| formula | space group | theory | remark | result | measured |
|---|---|---|---|---|---|
| Ga4TeSe3 | Cm | an optimally tuned hybrid with spin-orbit coupling | - | calculated bandgap 1.77 eV | - |
| In2PdLa | Cmcm | DFT (r2SCAN) | - | mass density 8.26 g cm⁻³; ΔE vs. competing phases 4 meV per atom; cohesive energy per atom 3.98 eV per atom; density of states at the Fermi energy 0.79 per eV per atom | - |
| Ga2Ca3P4 | C2/c | DFT (r2SCAN) | - | bulk elastic modulus 61 GPa | - |
| BiScO4 | P2/c | a photodiode's simulation (drift-diffusion, with HSE06's gap and AMSET on r2SCAN's bands) | for evenly absorbed light, since the calculation absorbs none | photodiode f_3dB 3.72 GHz; saturation photocurrent density 1814.2 A/cm² | - |
| NaTi8O13 | R-3 | DFT (r2SCAN) | - | formation energy from the elements -3.10 eV per atom | - |
| Sn3Cd2O8 | C2/m | AMSET (on r2SCAN's bands) | - | electron drift mobility in the photodiode 161.8 cm² V⁻¹ s⁻¹; mobility μ_p of holes in the photodiode material 5.4 cm² V⁻¹ s⁻¹ | - |
| S | C2/c | HSE06+D3 | - | calculated bandgap 2.86 eV | S (Fddd): band gap 2.6 eV (300 K) |
| ZnNbTi2 | I4/mmm | r2SCAN+rVV10 | the magnetic order is undecided | maximum local magnetic moment 0.30 μ_B; saturation magnetic polarisation J_s 0.00 T; abs(P(E_F)) 0.00 %; ferromagnetic stabilization energy relative to the lowest competing magnetic order 0.0 meV per magnetic atom | - |
| Al3Sc7 | Immm | DFT (r2SCAN) | - | bulk elastic modulus 70 GPa | - |
| ZrAgF6 | I4/m | hybrid DFT (HSE06) | - | formation energy from the elements -2.88 eV per atom | - |
| kyawthuite (bismuth antimonate) | C2/c | hybrid DFT (HSE06) | - | κ_L along the highest-κ_L direction (BTE, HSE06, 300 K) 10.61 W m⁻¹ K⁻¹ | - |
| Zn2SiO4 | I-42d | DD-r2SCANH with spin-orbit coupling | - | excess of the smallest direct bandgap over the fundamental bandgap at the DD-r2SCANH level 0.07 eV | - |